Calculated properties

crystal, case, functional, remark, result
amorphous SiO2 terminated with free OH groups at 1.4 per nm², "etch step (*O)2SiF2 + HCl(g) → (*O)SiClF2 + *OH (HCl breaking the Si-O back bond; once the site has reacted with 1 HF), cleavage of the 1.59 Å bond of the Si initially coordinated by F at 1.58 and 1.58 Å and O at 1.59 and 1.61 Å, cell area 1.45 nm²", RPBE//r²SCAN+rVV10, "r2SCAN+rVV10 missed its lab check on barriers; one patch of a glass that a learned potential made; one site of one small amorphous model; the surface is metastable, as it has a lower form", ΔE‡ relative to the adsorbed reactants 1.53 eV; ΔETS vs. isolated reactants 1.75 eV; Ea (reverse) 0.81 eV; overall barrier height (largest energy of any state relative to any preceding state) 1.75 eV
"Ge(100)-(2×1) with 0.5 ML SH and 0.5 ML H, one of each per dimer, every SH on the same side of the dimer row", "reaction S-H* + WF6 → S-WF5* + HF (first ligand exchange), surface cell area 1.28 nm²", RPBE//r²SCAN+rVV10, r2SCAN+rVV10 missed its lab check on barriers, "forward reaction barrier from the adsorbed state 1.53 eV; energy of the transition state above the separated reactants 1.83 eV; ΔE‡_rev (adsorbed products) 0.42 eV; overall activation energy, largest rise from any state to a later one, with desorption included 1.83 eV"